First-principles data

| Compound | Symmetry | Case | experimental value | Theory | Remark | Result |
|---|---|---|---|---|---|---|
| CrSeTe | P3m1 | - | - | r2SCAN+rVV10 | - | cell volume per atom 23 Å³/atom |
| TaAg₂ | Cmcm, no. 63 | - | - | r2SCAN | - | cell volume per atom 17 Å³/atom |
| Mg₂RuGa₃ | R3̄m, no. 166 | (0001) in-plane biaxial strain of -3% | - | HSE06 | - | cell volume per atom 16 Å³/atom |
| In3Al2As5 | R3m | - | - | HSE06 | - | E_f -0.4 eV per atom |
| lithium phosphate | I4̄2m, no. 121 | - | Li3PO4 (phase not stated): formation enthalpy -2095.8 kJ/mol, or -2.7152 eV/atom (298.15 K) | RPA@r2SCAN | - | E_f -2.6 eV per atom |
| MgBe2HgTe4 | P-42m | - | - | SCAN+rVV10 | - | E_f -0.4 eV per atom |
| LuScCS | R3m, no. 160 | - | - | r2SCAN | - | volumetric mass density 6.730 g/cc; average nearest-neighbour interatomic distance 2.456 Å; a-axis lattice constant 3.529 Å; length of lattice vector c 18.12 Å; average of the 6 shortest interatomic distances from the Lu site 2.572 Å |
| BaSr₅Si₂O₁₀ | Fmm2, no. 42 | (001) in-plane biaxial strain of -2.4% | - | evGW@r2SCAN | - | calculated smallest direct gap 6.165 eV |
| PdTl2F6 | Fm-3m | -1.5% uniaxial strain along [110] | - | r2SCAN | - | cell volume per atom 17 Å³/atom |
| Ta₂PtPd | Cmmm, no. 65 | (001) in-plane biaxial strain of +1.5% | - | r2SCAN | doubtful | E_strain 10.96 meV per atom |
| Ge₃S₂Se | Immm, no. 71 | - | - | optB88-vdW | - | cell volume per atom 22 Å³/atom |
| NaInHfF₆ | P312, no. 149 | - | - | r2SCAN | doubtful | hole effective mass (harmonic mean over directions) 1.883 m₀ |
| NaLiCdTiO₄ | I4̄, no. 82 | - | - | HSE06 | - | calculated VBM–CBM gap 4.4 eV |
| Sr₂Rh₃Zn | R3̄m, no. 166 | - | - | PBEsol | - | DOS near E_F (about ±0.2 eV) 0.949 states/eV per atom; Voigt–Reuss–Hill shear modulus 38.23 GPa; polycrystalline Young's modulus (Hill) 102.2 GPa; elastic stiffness constant C11 164.6 GPa; elastic stiffness constant C12 89.98 GPa; elastic stiffness constant C13 63.77 GPa |
| BaMoAsO6 | P312 | - | - | PBEsol | doubtful | elastic stiffness constant C44 30.14 GPa; Poisson's ratio ν_H in the Hill approximation 0.322; v_L (polycrystal) 5.333 km s⁻¹; isotropic aggregate V_S 2.734 km s⁻¹; elastic-constant Debye temperature T_D 374.8 K |
| CuRh₂Al₄ | Cmmm, no. 65 | - | - | HSE06 | doubtful: it includes the strain energy of another functional's geometry | E_f -0.8 eV per atom |
| MoIr3 | P63/mmc | +1.5% biaxial strain in the (0001) plane, other dimensions held | - | HSE06 | - | lowest ω_opt(Γ) (< 0 if imaginary) 96.47 cm-1 |
| TeSe₂ | C2/m, no. 12 | (100) in-plane biaxial strain of -1.5% | - | rev-vdW-DF2 | doubtful: the result may have an error that comes from the set-up or the analysis | strain perpendicular to the (100) plane 1.280 % |
| SrCaNI | P6₃mc, no. 186 | - | - | PET-OMAD-S (machine-learned potential) | without LO-TO splitting | top zone-centre optical mode 438 cm-1 |
| CsRbK₂Se₂ | P4mm, no. 99 | - | - | OFR2 | - | hole effective mass (harmonic mean over directions) 1.578 m₀ |
| Ca₃NF₃ | P2₁/m, no. 11 | - | - | GAM | - | mean electronic dielectric constant ε_∞ 3.272; orientationally averaged refractive index in the long-wavelength limit 1.809 |
| Nb₄SnC₂P | P6̄m2, no. 187 | constrained to the Nb₄GaC₂P lattice | - | SCAN | - | DOS near E_F (about ±0.2 eV) 0.403 states/eV per atom |
| O1-nickel dioxide | P3̄m1, no. 164 | +2.4% shear deformation between [11̄00] and [0001] | - | rVV10 | doubtful: it relaxed to a cell whose proportions differ from the given one's by over 8% | E_strain 0.200 meV per atom; shear stress 0.258 GPa |
| ZnHfN₂ | I4̄2d, no. 122 | (001) in-plane biaxial strain of +1.6% | - | PBEsol | - | cell volume per atom 13 Å³/atom |